First-principles data

* bare Ru(0001) surface, surface Ru atom (bonded to 9 Ru, and to Si of the adsorbate; level with the adsorbate-free surface's top heavy atom; one of 2 alike) beside reacted SiI4 (split into Si (on Ru) and 4 × I (on Ru)), θ = 0.99 nm⁻²: r2SCAN on r2SCAN+rVV10 geometries (remark: other products may be lower) net Bader charge of the ruthenium atom in the ground state -0.28 e, atoms-in-molecules (AIM) charge on Ru with the core vacancy present and its charge counted -0.53 e, highest minus lowest initial-state Ru 3d5/2 core-level shift (CLS) among like atoms 0.09 eV